- In4Sn3O12 in P1, (310) surface, ending in InO3 over In3Sn2O6, from the bulk band edges: r²SCAN ionization energy 7.0 eV